First-principles data

tetragonal GeO2, F_i defect / DFT-HSE06 (remark: the guest may have taken a host atom's site; this charge state isn't settled) / closest fluorine–germanium distance, charge state +2 2.01 angstrom
AsGeSe in Pnna, no. 52, F_Se defect / r2SCAN+rVV10 / closest fluorine–germanium distance, charge state +1 1.93 angstrom / distance of the F atom from the lattice site, charge +1 0.80 angstrom / closest fluorine–germanium distance, charge state 0 1.84 angstrom / distance of the F atom from the lattice site, charge 0 0.81 angstrom / closest fluorine–germanium distance, charge state -1 1.86 angstrom / distance of the F atom from the lattice site, charge -1 1.06 angstrom